Calculated properties

tetragonal SrAuP in I41md, tetragonal, (100)-oriented surface, 4.3 Å film by HISS+SOC => calculated band gap 0.67 eV
rhombohedral MgTiN2 in R-3m, rhombohedral, (11-20)-oriented surface, 4.5 Å film by PBEsol+DMFT => calculated band gap 0.49 eV
Cs2Li3Br5 in C2/m, (010) surface, 6.5 Å film by HISS+SOC => calculated band gap 5.40 eV
orthorhombic ZrPtGe in Pnma, orthorhombic, (001)-oriented surface, 15.3 Å film by DFT-LDA => calculated band gap 0.00 eV
CaCu2Al2 in P4/nmm, (100) surface, 8.3 Å film by DFT (PBEsol) => calculated band gap 0.00 eV
rhombohedral Na2TcI6 in R-3, rhombohedral, atomically thin sheet, 3 layers by HSE06 hybrid DFT => calculated band gap 0.00 eV
triclinic Sr2CrN3 in P-1, triclinic, (001)-oriented surface, 6.0 Å film by HSE06 hybrid DFT => calculated band gap 2.45 eV
orthorhombic RbHg2InTe4 in I222, orthorhombic, (010)-oriented surface, 13.2 Å film by r2SCAN meta-GGA => calculated band gap 1.99 eV
monoclinic WMo2Al8 in C2/m, monoclinic, (100)-oriented surface, 9.0 Å film by BLYP => calculated band gap 0.00 eV
AgCu2Sn4, slab cut parallel to the (10-11) plane, about 7 Å thick (on the ordered crystal's own axes), with Al for the outermost Sn by DFT (PBEsol) => calculated band gap 0.00 eV
orthorhombic SrMgAu in Pnma, orthorhombic, (010)-oriented surface, 6.7 Å film by DFT (PBEsol) => calculated band gap 0.00 eV
monoclinic SnPt3S8 in P2/m, monoclinic, atomically thin sheet, 1 layer by HSE12s => calculated band gap 2.39 eV